TlNbO3(010) surface in Amm2, No. 38 by r²SCAN => surface energy 0.5 J m-2
KCu4Sn2 in R-3m, No. 166 by a learned potential, on slabs that it relaxed and DFT didn't => mean surface energy γ of the equilibrium morphology (slabs relaxed by ML force field, not by DFT) 0.75 J m-2, area fraction of the dominant facet family in the Wulff shape (MLIP-relaxed slabs, no DFT relaxation) 34 %, flatness of the equilibrium crystal shape from slabs relaxed with a machine-learning potential rather than DFT 1.57, elongation of the Wulff polyhedron based on surface slabs relaxed by a machine-learned force field instead of DFT 1, sphericity Ψ of the Wulff construction from slabs optimized with a machine-learned interatomic potential and not with DFT 0.92
Tl7Sc9O24 in R-3, No. 148 by r²SCAN => volume 13 A^3/atom
GeMoO5 in Cmcm by r²SCAN+U => G-modulus 76 GPa, elastic modulus 204 GPa
Hf5Si3N in P63/mcm by r²SCAN => Wulff-shape surface energy Σγ_hkl A_hkl/ΣA_hkl 2.13 J m-2, Wulff area fraction of the main facet family 47 %, Wulff shape flatness 1.12, elongation of the equilibrium crystal shape 1, degree of sphericity of the equilibrium crystal habit 0.96, nanoparticle formation energy (size 5 nm) -0.831 eV per atom
Nb4Al4Si7C14 in P3m1, No. 156 by r²SCAN => heat of formation -0.3 eV per atom
Bi2CoIrSe2 in P21, No. 4 by r²SCAN+rVV10 => net magnetization 0.0 μ_B/atom
KMoO3(OH) in P21/c, No. 14 by r²SCAN => mass per unit volume 3.05 g/cm3, crystal binding energy relative to isolated atoms 4.82 eV per atom [experiment: KMoO3(OH) (triclinic, P-1): density 3.27 g/cm³ (single crystal, X-ray density, X-ray diffraction)]
ordered Ge0.25Si0.75 in R-3m, No. 166 by r²SCAN+rVV10 => heat of formation 0.0 eV per atom
CsLaIr4Ge2Si2 in P4/mmm, No. 123 by r²SCAN => specific surface energy of the easiest face in its most favourable termination 0.15 J m-2, work function of the most stable termination of the lowest-energy surface 1.92 eV
BaCa2Ru2O7(001) surface in P42/mnm, No. 136 by r²SCAN => r2SCAN E_ads(H2O, molecular) -1.15 eV
Mo2P in Pnma, No. 62 by r²SCAN => bulk modulus B_0 245 GPa